TlCuFe2S4 in Cm was studied in DFT (r2SCAN), where its density ρ equals 4.23 g/cm3, its signed distance to the hull of all other phases (positive above) equals 61 meV per atom and its cohesive energy (E_coh) equals 3.89 eV atom⁻¹. Na3TaS4 in P-43m was studied in G0W0 with the Bethe-Salpeter equation (from r2SCAN) (remark: estimated for the indirect exciton, with the direct one at 3.40 eV), where its calculated G0W0+BSE optical gap equals 3.29 eV.